First-principles data

Crystal & Space group & Theory & Result \\
\hline
Sr–O pair in Al6Ga30N36 & - & HSE06 multiphonon capture (equal parabolas, linear coupling) plus radiative capture & log10 of the hole-capture rate coefficient -6.46 cm³/s \\
CuZrSiAs(001) & P4/nmm, tetragonal & learned potential, on a structure that it relaxed and DFT didn't & MLIP adsorption energy E_ads of H at the MLIP-relaxed geometry -0.52 eV; MLIP adsorption energy of CH3 (MLIP-relaxed structure) 0.16 eV; ΔE_ads(H) − ΔE_ads(CH3) (MLIP energies, MLIP-relaxed geometry) -0.68 eV \\